First-principles data

Compound, Space group, Case, Theory, Remark, Result
AuGa3, Pm-3n, P = 2.5 GPa, DFT-PBEsol, doubtful, DOS within ~0.2 eV of EF 0.396 states/eV per atom
Sn2TiTaO6, P4/mmm, -, SCAN, -, DOS within ~0.2 eV of EF 0.338 states/eV per atom
Mg2Ag3In3, P-6m2, -1.2% isotropic strain within the (0001) plane, DFT-PBEsol, -, DOS within ~0.2 eV of EF 0.293 states/eV per atom
HfWAlC, P-6m2, at 8 GPa, DFT-PBE, -, DOS within ~0.2 eV of EF 0.530 states/eV per atom
TaNbP2, P3m1, -, DFT-r2SCAN, doubtful, DOS within ~0.2 eV of EF 0.411 states/eV per atom
PbSi2, C2/m, on the lattice of SnSi2, DFT-PBE, doubtful, DOS within ~0.2 eV of EF 0.067 states/eV per atom
VWO5, I4mm, -, vdW-DF, -, DOS within ~0.2 eV of EF 0.343 states/eV per atom
HfZrCN, P21/m, -, DFT (LDA), -, DOS within ~0.2 eV of EF 0.257 states/eV per atom
RuCoNiSi6, I4mm, P = 6 GPa, DFT (LDA), -, DOS within ~0.2 eV of EF 0.346 states/eV per atom
Ga2BiBr, P-6m2, same cell size and shape as Ga2BiI, optB88-vdW, -, DOS within ~0.2 eV of EF 0.270 states/eV per atom
ordered W0.25Mo0.75N, P-6m2, uniaxial strain ε = +2% along [1-100], DFT (LDA), -, DOS within ~0.2 eV of EF 0.365 states/eV per atom; strain energy per atom 6.601 meV per atom; σ_uniaxial (tensile > 0) 10.92 GPa
ZrNb2MoN4, P-3m1, -2% isotropic strain within the (11-20) plane, DFT (LDA), "doubtful: the k-mesh, or the interpolation on it, may be too coarse", DOS within ~0.2 eV of EF 0.377 states/eV per atom
WReS2Se2, P-6m2, -, PBE+D3(BJ), -, DOS within ~0.2 eV of EF 0.374 states/eV per atom
NiAl5, C2/m, -, DFT-r2SCAN, -, DOS within ~0.2 eV of EF 0.358 states/eV per atom
Ge5SiC2, R3m, -, DFT-r2SCAN, -, DOS within ~0.2 eV of EF 0.092 states/eV per atom
ordered Zr0.5Ti0.5PdSi2, Pm, -1% isotropic strain within the (100) plane, DFT (LDA), -, DOS within ~0.2 eV of EF 0.317 states/eV per atom
PbGe9, Cm, -, GFN1-xTB (tight binding), -, DOS within ~0.2 eV of EF 0.043 states/eV per atom
Ti3MoN2, Imm2, "uniaxial strain ∥ [010]: +1.5%, transverse dimensions constant", DFT-PBEsol, -, DOS within ~0.2 eV of EF 0.727 states/eV per atom; strain energy per atom 3.057 meV per atom; σ_uniaxial (tensile > 0) 5.245 GPa
Hf2TiCN2, I4mm, -, LAK, -, DOS within ~0.2 eV of EF 0.295 states/eV per atom
NbReS2Se2, P-6m2, -1.5% isotropic strain within the (0001) plane, PBE+D3(BJ), -, "DOS within ~0.2 eV of EF 0.789 states/eV per atom; strain energy per atom 6.445 meV per atom; average in-plane normal stress (+ tensile, − compressive) -3.351 GPa"
TiVO4, Cmmm, -, DFT (LDA), "doubtful: the average over energy may be far from the value at the Fermi level itself, and can even change the other way", DOS within ~0.2 eV of EF 0.499 states/eV per atom
Ni2CuSn, F-43m, -, DFT-PBEsol, -, DOS within ~0.2 eV of EF 0.547 states/eV per atom; average Fermi velocity 6.237 10⁵ m/s
rutile WO2, P42/mnm, -, DFT (LDA), -, DOS within ~0.2 eV of EF 0.309 states/eV per atom
A15 V3Sn, Pm-3n, -, DFT-r2SCAN, -, DOS within ~0.2 eV of EF 1.426 states/eV per atom